crystal; space group; case; functional; remark; result
hexagonal AlN; P6₃mc; γ-line for a rigid shift of 1/3[11̄00] on the (0001) plane, glide set, ε∥ = +2% (biaxial, in the slip plane, tension positive); PBEsol on r2SCAN geometries; not checked against measurements; "γus (normal relaxation only) 2160 mJ/m²; γ-surface energy at the full slip vector, atoms relaxed only perpendicular to the slip plane 257 mJ/m²"
cubic SeZn; F4̄3m; γ-line for a rigid shift of 1/2[11̄0] on the (111) plane, shuffle set, p = 10×10²⁰ cm⁻³; PBEsol on r2SCAN geometries; not checked against measurements; γus (normal relaxation only) 777 mJ/m²
orthorhombic PtSi; Pnma; [010](001) slip, cut between planes with d = 0.98 Å, axes chosen so that c > a > b; r²SCAN; not checked against measurements; "γus (normal relaxation only) 1606 mJ/m²; fraction of the full slip at which the generalized stacking fault energy peaks, relaxed only along the normal 0.5; maximum restoring stress, relaxation along the plane normal only 17.29 GPa"
cubic AlCo; Pm3̄m; γ-line for a rigid shift of 1/2[11̄1] on the (110) plane, ε⊥ = +3% (tension positive), energies as enthalpies at the resulting constant normal stress; r²SCAN; not checked against measurements; "γus (normal relaxation only) 1378 mJ/m²; fraction of the full slip at which the generalized stacking fault energy peaks, relaxed only along the normal 0.6; maximum restoring stress, relaxation along the plane normal only 15.79 GPa; γ-surface energy at the full slip vector, atoms relaxed only perpendicular to the slip plane 1229 mJ/m²"
cubic GaSb; F4̄3m; γ-line for a rigid shift of 1/2[11̄0] on the (111) plane, shuffle-type slip, 10×10²⁰ e⁻/cm³ of free carriers; PBEsol on r2SCAN geometries; not checked against measurements; unstable stacking energy, atoms relaxed laterally as well as along the fault normal 545 mJ/m²
hexagonal InP; P6₃mc; γ-line for a rigid shift of 1/3[21̄1̄0] on the (0001) plane, cut between bilayers, i.e. shuffle set; PBEsol on r2SCAN geometries; not checked against measurements; γus (normal relaxation only) 910 mJ/m²
hexagonal Ru; P6₃/mmc; γ-line for a rigid shift of 1/3[1̄21̄0] on the (101̄1) plane; PBEsol on r2SCAN geometries; not checked against measurements; γus (normal relaxation only) 1805 mJ/m²
cubic BeTe; F4̄3m; γ-line for a rigid shift of 1/2[11̄0] on the (111) plane, cut between bilayers, i.e. shuffle set; HSE06 on r2SCAN geometries; not checked against measurements; unstable stacking energy, atoms relaxed laterally as well as along the fault normal 1115 mJ/m²
orthorhombic GePd; Pnma; [010](001) slip, cut between planes with d = 0.98 Å, axes chosen so that c > a > b; RPBE on r2SCAN geometries; not checked against measurements; γus (normal relaxation only) 975 mJ/m²
cubic AlP; F4̄3m; γ-line for a rigid shift of 1/2[11̄0] on the (111) plane, cut between bilayers, i.e. shuffle set; HSE06 on r2SCAN geometries; not checked against measurements; unstable stacking energy, atoms relaxed laterally as well as along the fault normal 1260 mJ/m²
tetragonal O₂Sn; P4₂/mnm; [101̄](101) slip, d = 1.03 Å between the atomic planes on either side of the cut; LDA on r2SCAN geometries; not checked against measurements; γus (normal relaxation only) 3267 mJ/m²
cubic Al₃Sc; Pm3̄m; γ-line for a rigid shift of 1/2[11̄0] on the (111) plane, interplanar spacing at the slip plane 2.43 Å, 3% tensile strain normal to the slip plane, work against the constant normal stress included; LDA on r2SCAN geometries; not checked against measurements; "γus (normal relaxation only) 816 mJ/m²; γ-surface energy at the full slip vector, atoms relaxed only perpendicular to the slip plane 481 mJ/m²"
cubic NiSi₂; Fm3̄m; [100](001) slip, cut at d = 1.31 Å, normal strain ε⊥ = −3% (tension positive), with the work term of the constant normal stress included; PBEsol on r2SCAN geometries; not checked against measurements; γus (normal relaxation only) 1729 mJ/m²
BN; F-43m; slip by 1/2[1-10] on (111), in the shuffle set, with 10×10²⁰ free electrons per cm³; HSE06 on r2SCAN geometries; not checked against measurements; γus (normal relaxation only) 7121 mJ/m²
GeO2; P42/mnm; slip by [001] on (110), between atomic planes 0.70 Å apart; r²SCAN; not checked against measurements; "unstable stacking energy, atoms relaxed laterally as well as along the fault normal 2014 mJ/m²; u_max/u_slip on the γ-line, relaxed both normal to the plane and sideways 0.5"
cubic AlRu; Pm3̄m; γ-line for a rigid shift of 1/2[111̄] on the (112) plane; PBEsol on r2SCAN geometries; not checked against measurements; "γus (normal relaxation only) 1264 mJ/m²; γ-surface energy at the full slip vector, atoms relaxed only perpendicular to the slip plane 1007 mJ/m²"
hexagonal CSi; P6₃mc; γ-line for a rigid shift of 1/3[21̄1̄0] on the (0001) plane, 4H stacking, shuffle set, equibiaxially stretched by 2% in the plane; r²SCAN; not checked against measurements; "unstable stacking energy, atoms relaxed laterally as well as along the fault normal 4041 mJ/m²; u_max/u_slip on the γ-line, relaxed both normal to the plane and sideways 0.5"
cubic BeSe; F4̄3m; γ-line for a rigid shift of 1/2[11̄0] on the (111) plane, glide-set slip; LDA on r2SCAN geometries; not checked against measurements; γus (normal relaxation only) 3554 mJ/m²
hexagonal Re; P6₃/mmc; γ-line for a rigid shift of 1/3[21̄1̄0] on the (0001) plane; LDA on r2SCAN geometries; not checked against measurements; unstable stacking energy, atoms relaxed laterally as well as along the fault normal 753 mJ/m²
cubic GaP; F4̄3m; γ-line for a rigid shift of 1/2[11̄0] on the (110) plane; r²SCAN; not checked against measurements; "unstable stacking energy, atoms relaxed laterally as well as along the fault normal 1706 mJ/m²; u_max/u_slip on the γ-line, relaxed both normal to the plane and sideways 0.5"
hexagonal OZn; P6₃mc; γ-line for a rigid shift of 1/3[1̄21̄0] on the (101̄0) plane, interplanar spacing 1.87 Å at the slip plane, free-hole concentration 10×10²⁰ cm⁻³; r²SCAN; not checked against measurements; "γus (normal relaxation only) 1154 mJ/m²; fraction of the full slip at which the generalized stacking fault energy peaks, relaxed only along the normal 0.5; maximum restoring stress, relaxation along the plane normal only 12.08 GPa"
cubic GaNi; Pm3̄m; γ-line for a rigid shift of 1/2[11̄1] on the (110) plane; LDA on r2SCAN geometries; "not checked against measurements; the energy rises all the way to the end"; γus (normal relaxation only) 556 mJ/m²
cubic GaNi₃; Pm3̄m; γ-line for a rigid shift of 1/2[11̄0] on the (111) plane, d = 2.04 Å between the atomic planes on either side of the cut; LDA on r2SCAN geometries; not checked against measurements; "γus (normal relaxation only) 796 mJ/m²; γ-surface energy at the full slip vector, atoms relaxed only perpendicular to the slip plane 147 mJ/m²"
cubic AsIn; F4̄3m; γ-line for a rigid shift of 1/6[112̄] on the (111) plane, glide-set slip; HSE06 on r2SCAN geometries; "not checked against measurements; the cell has little or no gap"; "γus (normal relaxation only) 1054 mJ/m²; γ-surface energy at the full slip vector, atoms relaxed only perpendicular to the slip plane 31.1 mJ/m²"
hexagonal Zr; P6₃/mmc; γ-line for a rigid shift of 1/3[1̄21̄0] on the (101̄1) plane; RPBE on r2SCAN geometries; not checked against measurements; unstable stacking energy, atoms relaxed laterally as well as along the fault normal 606 mJ/m²
cubic MgO; Fm3̄m; γ-line for a rigid shift of 1/2[11̄0] on the (110) plane, compressed by 3% perpendicular to the plane, with the work term for that constant stress included; HSE06 on r2SCAN geometries; not checked against measurements; γus (normal relaxation only) 1438 mJ/m²
CoSi2; Fm-3m; slip by [100] on (001), between atomic planes 1.33 Å apart; r²SCAN; not checked against measurements; "unstable stacking energy, atoms relaxed laterally as well as along the fault normal 2030 mJ/m²; u_max/u_slip on the γ-line, relaxed both normal to the plane and sideways 0.25"
cubic CTi; Fm3̄m; γ-line for a rigid shift of 1/2[11̄0] on the (110) plane, compressed by 3% perpendicular to the plane, with the work term for that constant stress included; PBEsol on r2SCAN geometries; not checked against measurements; γus (normal relaxation only) 3336 mJ/m²
cubic V; Im3̄m; γ-line for a rigid shift of 1/2[11̄1] on the (110) plane; RPBE on r2SCAN geometries; not checked against measurements; γus (normal relaxation only) 669 mJ/m²
cubic TeZn; F4̄3m; γ-line for a rigid shift of 1/6[112̄] on the (111) plane, glide set, on the plane adjacent to a pre-existing intrinsic stacking fault, as in twinning; HSE06 on r2SCAN geometries; not checked against measurements; "γus (normal relaxation only, referenced to perfect crystal) 620 mJ/m²; generalised planar fault energy at full slip, measured from the fault-free crystal, with relaxation restricted to the normal direction 19.4 mJ/m²"
orthorhombic Ni₂Si; Pnma; [010](001) slip, cut between planes with d = 0.61 Å, axes chosen so that c > a > b; r²SCAN; not checked against measurements; "unstable stacking energy, atoms relaxed laterally as well as along the fault normal 1642 mJ/m²; u_max/u_slip on the γ-line, relaxed both normal to the plane and sideways 0.5"
cubic Al; Fm3̄m; γ-line for a rigid shift of 1/6[112̄] on the (111) plane, on the plane adjacent to an intrinsic stacking fault (twinning path); r²SCAN; not checked against measurements; "γus (normal relaxation only, referenced to perfect crystal) 279 mJ/m²; fraction of the full slip at which the generalized stacking fault energy peaks, relaxed only along the normal 0.5; maximum restoring stress, relaxation along the plane normal only 2.37 GPa; generalised planar fault energy at full slip, measured from the fault-free crystal, with relaxation restricted to the normal direction 144 mJ/m²"